DFT results

CeDyZn₂As₂O₂ (P4mm) by DFT-r2SCAN → minimum dysprosium–oxygen bond distance d_min 2.25 Å, minimum cerium–oxygen bond distance d_min 2.34 Å, minimum zinc–arsenic bond distance d_min 2.54 Å
radium platinum sulfide (RaPt₂S₄) (P2₁/m) by DFT-r2SCAN → nearest-neighbour S–S distance 2.09 Å, minimum platinum–sulfur bond distance d_min 2.33 Å, minimum radium–sulfur bond distance d_min 3.28 Å
Sr2LaMg2In2 (R-3m) by DFT-r2SCAN → minimum magnesium–indium bond distance d_min 2.92 Å, minimum lanthanum–magnesium bond distance d_min 3.36 Å, minimum strontium–indium bond distance d_min 3.58 Å
Sr2Ni17 (R-3m) by DFT-r2SCAN → nearest-neighbour Ni–Ni distance 2.33 Å, minimum strontium–nickel bond distance d_min 2.99 Å
La2NTe (Cccm) by r2SCAN+rVV10 → minimum lanthanum–nitrogen bond distance d_min 2.33 Å, minimum lanthanum–tellurium bond distance d_min 3.35 Å
thallium calcium ruthenium oxide (Tl₂Ca₂RuO₆) (C2/m) by DFT-r2SCAN → minimum ruthenium–oxygen bond distance d_min 1.95 Å, minimum calcium–oxygen bond distance d_min 2.32 Å, minimum thallium–oxygen bond distance d_min 2.55 Å
BaMg4Pd2 (P42/mnm) by DFT-r2SCAN → minimum magnesium–palladium bond distance d_min 2.77 Å, minimum barium–palladium bond distance d_min 3.25 Å
La-Mg-Pd-Au compound La₃Mg₃PdAu₂ (P-62m) by DFT-r2SCAN → minimum magnesium–palladium bond distance d_min 2.77 Å, minimum magnesium–gold bond distance d_min 3.12 Å, minimum lanthanum–gold bond distance d_min 3.16 Å
SrCo2AsN (Cmcm) by DFT-r2SCAN → minimum cobalt–nitrogen bond distance d_min 1.79 Å, minimum cobalt–arsenic bond distance d_min 2.44 Å, minimum strontium–nitrogen bond distance d_min 2.65 Å
Y-Ni-Al compound YNi₆Al₆ (Immm) by DFT-r2SCAN → minimum nickel–aluminum bond distance d_min 2.45 Å, nearest-neighbour Ni–Ni distance 2.45 Å, minimum yttrium–aluminum bond distance d_min 2.82 Å
lithium manganese indium chloride (LiMnInCl₆) (P4₂nm) by r2SCAN+U → minimum indium–chlorine bond distance d_min 2.52 Å, minimum manganese–chlorine bond distance d_min 2.52 Å, minimum lithium–chlorine bond distance d_min 2.53 Å
niobium tungsten molybdenum sulfide (NbW₂MoS₈) (Pmm2) by r2SCAN+rVV10 → minimum tungsten–sulfur bond distance d_min 2.40 Å, minimum molybdenum–sulfur bond distance d_min 2.41 Å, minimum niobium–sulfur bond distance d_min 2.44 Å
Ti5NbPt2 (P-4m2) by DFT-r2SCAN → minimum titanium–niobium bond distance d_min 2.50 Å, nearest-neighbour Ti–Ti distance 2.54 Å, minimum titanium–platinum bond distance d_min 2.79 Å
calcium titanium tantalum nitride (Ca₂TiTaN₄) (P2/m) by DFT-r2SCAN → minimum tantalum–nitrogen bond distance d_min 2.13 Å, minimum titanium–nitrogen bond distance d_min 2.15 Å, minimum calcium–nitrogen bond distance d_min 2.41 Å
CrMoO4 (C2/c) by r2SCAN+U → minimum molybdenum–oxygen bond distance d_min 1.77 Å, minimum chromium–oxygen bond distance d_min 2.00 Å
RbCdAs (P63/mmc) by r2SCAN+rVV10 → minimum cadmium–arsenic bond distance d_min 2.62 Å, minimum rubidium–cadmium bond distance d_min 3.72 Å
europium bismuth hydride (Eu₂BiH) (P4/nmm) by r2SCAN+rVV10 → minimum europium–hydrogen bond distance d_min 2.40 Å, minimum bismuth–hydrogen bond distance d_min 3.29 Å
tantalum cobalt arsenide (Ta₆CoAs₂) (P-62m) by DFT-r2SCAN → minimum tantalum–cobalt bond distance d_min 2.45 Å, minimum tantalum–arsenic bond distance d_min 2.69 Å
Hf-Ga-Al compound HfGa₂Al₃ (P-4m2) by DFT-r2SCAN → minimum gallium–aluminum bond distance d_min 2.52 Å, minimum hafnium–gallium bond distance d_min 2.82 Å
Ni₃SiS₄ (C2) by DFT-r2SCAN → minimum silicon–sulfur bond distance d_min 2.15 Å, minimum nickel–sulfur bond distance d_min 2.21 Å
Fr2Pb2O3 (I213) by r2SCAN+rVV10 → minimum lead–oxygen bond distance d_min 2.17 Å, minimum francium–oxygen bond distance d_min 3.21 Å
YCu3Ga4 (P4/mmm) by DFT-r2SCAN → nearest-neighbour Cu–Cu distance 2.35 Å, minimum copper–gallium bond distance d_min 2.46 Å, minimum yttrium–copper bond distance d_min 3.09 Å
yttrium magnesium sulfide (Y₃Mg₄S₈) (C2/m) by DFT-r2SCAN → minimum magnesium–sulfur bond distance d_min 2.59 Å, minimum yttrium–sulfur bond distance d_min 2.69 Å
sodium neptunium selenide (Na₄NpSe₅) (I4/m) by r2SCAN+rVV10 → minimum neptunium–selenium bond distance d_min 2.66 Å, minimum sodium–selenium bond distance d_min 2.88 Å
Sr2EuI6 (C2/m) by r2SCAN+rVV10 → minimum europium–iodine bond distance d_min 3.25 Å, minimum strontium–iodine bond distance d_min 3.28 Å
Ti-W-Co compound Ti₆WCo₅ (Immm) by DFT-r2SCAN → minimum titanium–cobalt bond distance d_min 2.58 Å, minimum titanium–tungsten bond distance d_min 2.63 Å
Sc₂Se₂S (C2/m) by DFT-r2SCAN → minimum scandium–sulfur bond distance d_min 2.56 Å, minimum scandium–selenium bond distance d_min 2.67 Å
SrAlCmO₄ (I4mm) by DFT-r2SCAN → minimum aluminum–oxygen bond distance d_min 1.87 Å, shortest Cm–O bond length 2.39 Å, minimum strontium–oxygen bond distance d_min 2.41 Å
europium thulium tantalum oxide (Eu₂TmTaO₆) (C2/m) by DFT-r2SCAN → minimum tantalum–oxygen bond distance d_min 2.00 Å, minimum thulium–oxygen bond distance d_min 2.19 Å, minimum europium–oxygen bond distance d_min 2.47 Å
TaCuZn (I4mm) by DFT-r2SCAN → minimum copper–zinc bond distance d_min 2.53 Å, minimum tantalum–copper bond distance d_min 2.74 Å
C11H7ClN4O (P-1) by r2SCAN+rVV10 → minimum carbon–hydrogen bond distance d_min 1.07 Å, minimum carbon–nitrogen bond distance d_min 1.16 Å, minimum carbon–oxygen bond distance d_min 1.22 Å, nearest-neighbour C–C distance 1.33 Å, minimum carbon–chlorine bond distance d_min 1.72 Å
Hf3Au4 (I4/mmm) by DFT-r2SCAN → minimum hafnium–gold bond distance d_min 2.87 Å